Computed values

With one-shot HSE06 on r²SCAN+rVV10 orbitals and geometries, we obtain for an isolated slab with 8 metal-atom layers built from bulk P21/c HfO2 in the (110) orientation (under +3% biaxial strain, clean surfaces) (remark: not checked against measurements; the k-mesh can miss a band edge) an average ionization potential of the two surfaces of 6.94 eV, a χ (mean of both faces) of 1.62 eV and a calculated VBM–CBM gap (counting any surface states) of 5.32 eV.
With one-shot HSE06 on r²SCAN+rVV10 orbitals and geometries, we obtain for an unsupported 6-cation-layer Hf0.5Zr0.5O2 (001) slab cleaved from the antipolar Pbca phase (cations ordered in alternating Hf and Zr planes, 2 H2O added to each face of the 53 Å² surface cell, Miller indices for a 10.0 × 5.2 × 5.1 Å cell) (remark: not checked against measurements; sensitive to the arrangement of H; the k-mesh can miss a band edge) an average ionization potential of the two surfaces of 7.22 eV, a χ (mean of both faces) of 1.32 eV and a calculated VBM–CBM gap (counting any surface states) of 5.90 eV.